## TbCoO3 (Pnma)
r²SCAN+U results
electron Fröhlich parameter αe: 1.76
polaron binding energy for electrons: 111 meV
average LO phonon energy: 62 meV

## Ba2AsP (Cm)
r²SCAN+rVV10 results
rms displacement of Ba along the a axis at 298 K: 0.110 Å
root mean square displacement (RMSD) of Ba along the crystallographic b axis at 298 K: 0.115 Å
root mean square atomic displacement (Ba, ∥ c, 298 K): 0.113 Å
rms displacement of As along the a axis at 298 K: 0.104 Å
root mean square displacement (RMSD) of As along the crystallographic b axis at 298 K: 0.113 Å
root mean square atomic displacement (As, ∥ c, 298 K): 0.119 Å

## BaIn2As2 (P2/m), at a temperature of 600 K
r²SCAN+rVV10 results
κL: 1.4 W m⁻¹ K⁻¹
lattice thermal conductivity κl in the absence of isotopic disorder: 1.4 W m⁻¹ K⁻¹
phonon thermal conductivity for a grain size of 100 nm: 1.1 W m⁻¹ K⁻¹
phonon thermal diffusivity Dph: 1.0 mm²/s
heat capacity at constant volume (Cv): 1.39 MJ/(m³ K)
heat-capacity-weighted anharmonic phonon linewidth as a percentage of frequency: 2.7

## Cr2(PO4)(P2O7) (C2/c), at a temperature of 300 K
r²SCAN+U results
frequency below which phonons contribute 50% of κL in 100 nm grains: 85 1/cm
frequency below which phonons contribute 90% of κL in 100 nm grains: 243 1/cm

## Ru2SeS3 (P21)
r²SCAN results
remark: signs depend on the cell's orientation
piezo constant e34: 0.03 C m⁻²
piezo constant e36: 0.02 C m⁻²

## BaSn3S4 (Pm)
r²SCAN+rVV10 and r²SCAN results
largest thickness-shear coupling k²: 2.1 %
maximum effective transverse piezoelectric coefficient e31,f: 0.53 C m⁻²
maximum energy harvesting figure of merit: 1.1 GPa

## Cu3FeS4 (P-43m), at a temperature of 300 K
r²SCAN results
phonon frequency below which 50% of the heat is carried: 45 1/cm
phonon frequency below which 90% of the heat is carried: 70 1/cm

## Cu2GaCrO4 (P-3m1), at 300 K
r²SCAN+U results
lattice thermal conductivity along the a axis within a single 100 nm grain: 16 W m⁻¹ K⁻¹
κL ∥ b (within one 100 nm grain): 16 W m⁻¹ K⁻¹
lattice thermal conductivity along the c axis within a single 100 nm grain: 20 W m⁻¹ K⁻¹